First-principles data

magnesium yttrium sulfide (MgY8S4) [#87], (101) surface, 3.7 Å film by SOGGA (remark: doubtful: it includes the strain energy of another functional's geometry) => surface energy σ 1.3 J/m2
BaSr3Sb2O [#107], (100) surface, 7.4 Å film by GGA-PBEsol => surface energy σ 0.8 J/m2
PdNi4 intermetallic [#87], (110) surface, 4.0 Å film by SevenNet-l3i5 (machine-learned potential) => surface energy σ 2.3 J/m2
MgAu2Bi intermetallic [#123], (110) surface, 4.8 Å film by HSE12s (remark: doubtful: it includes the strain energy of another functional's geometry) => surface energy σ 0.6 J/m2
SrPdZnSn2 intermetallic [#129], (100) surface, 6.8 Å film by MACE-MPA-0 (machine-learned potential) => surface energy σ 0.7 J/m2
hafnium titanium telluride (HfTiTe4) [#74], (110) surface, 5.5 Å film by HSE06 hybrid DFT (remark: doubtful: it includes the strain energy of another functional's geometry) => surface energy σ 0.3 J/m2
Ba2NiF6 [P-3m1], (10-10) surface, 9.9 Å film by GGA-PBEsol => surface energy σ 0.6 J/m2
PtPd2Cu [Cmcm], (001) surface, 3.8 Å film by r2SCAN+D3(BJ) => surface energy σ 2.2 J/m2
Ti4SiBi2 [#140], (101) surface, 4.4 Å film by HSEsol (remark: doubtful: it includes the strain energy of another functional's geometry) => surface energy σ 1.5 J/m2
tantalum niobium phosphide (TaNbP2) [#7], (010) surface, 9.4 Å film by r2SCAN meta-GGA => surface energy σ 2.4 J/m2
BaPdO3 [P63mc], (10-10) surface, 14.7 Å film by HSE06 hybrid DFT => surface energy σ 0.5 J/m2
NaSrAs [F-43m], (110) surface, 12.6 Å film by HSE06 hybrid DFT => surface energy σ 0.6 J/m2
scandium zirconium nitride (ScZr5N6) [#12], (010) surface, 14.5 Å film by DFT-LDA (remark: doubtful: it includes the strain energy of another functional's geometry) => surface energy σ 3.2 J/m2
La6GaSb2 [P-62m], (10-10) surface, 22.1 Å film by GGA-PBEsol => surface energy σ 0.9 J/m2
SnTe2 [P-3m1], (11-20) surface, 10.7 Å film by HSE06 hybrid DFT (remark: doubtful: it includes the strain energy of another functional's geometry) => surface energy σ 0.3 J/m2
FeAl [Imma], (001) surface, 12.3 Å film by HSE06 hybrid DFT (remark: doubtful: it includes the strain energy of another functional's geometry) => surface energy σ 1.3 J/m2
ZrTaC2 [P4/nmm], (101) surface, 9.1 Å film by MACE-MPA-0 (machine-learned potential) => surface energy σ 3.2 J/m2
Nb3Rh7 intermetallic [#12], (100) surface, 13.7 Å film by HSE06 hybrid DFT (remark: doubtful: it includes the strain energy of another functional's geometry) => surface energy σ 2.5 J/m2
FeCo3Ga2 intermetallic [#123], (101) surface, 5.4 Å film by GGA-PBEsol => surface energy σ 2.6 J/m2
cesium carbide (CsC) [#62], (010) surface, 7.4 Å film by r2SCAN+SOC (remark: doubtful: it includes the strain energy of another functional's geometry) => surface energy σ 0.3 J/m2
Hf2FeCu [P4/mmm], (110) surface, 6.6 Å film by PET-OMat-S (machine-learned potential) => surface energy σ 1.6 J/m2
Cu5GaAl2 intermetallic [#139], (100) surface, 8.4 Å film by r2SCAN meta-GGA => surface energy σ 1.2 J/m2
rubidium strontium tin selenide (Rb2SrSn2Se4) [#12], (010) surface, 8.4 Å film by r2SCAN meta-GGA => surface energy σ 0.3 J/m2
Tl2MnGeCl6 [R-3], (10-10) surface, 8.3 Å film by PET-OMat-S (machine-learned potential) (remark: not the ground state) => surface energy σ 0.0 J/m2